We ran r²SCAN+rVV10 on the ligand transfer F* + Ga(CH3)3 → CH3* + GaF(CH3)2, which hands CH3 to a top Zr atom (originally bonded to 6 F) on beta-ZrF4 (100) (1.54 nm^2 surface supercell) and found that its Bader atomic charge of the reacting zirconium atom in the transition-state structure is 2.77 e, its Bader atomic charge of the reacting fluorine atom in the transition-state structure is -0.76 e, its Bader atomic charge of the reacting gallium atom in the transition-state structure is 1.45 e and its Bader atomic charge of the reacting carbon atom in the transition-state structure is -0.50 e.

When the etch step HBr(g) → Br (on 1 Zr) + H (on 1 O) (HBr splitting its H-Br bond, starting over Zr and O) on hydroxylated monoclinic ZrO2(-111) with 2.3 terminal OH, 2.3 bridging OH and 2.3 H2O per nm² (supercell cross-section 1.33 nm²) is calculated with r²SCAN+rVV10 (remark: charges from the smooth valence density), the AIM atomic charge of the reacting Zr at the TS geometry is 2.66 e, the AIM atomic charge of the reacting O at the TS geometry is -1.35 e, the AIM atomic charge of the reacting Br at the TS geometry is -0.15 e and the AIM atomic charge of the reacting H at the TS geometry is 0.17 e.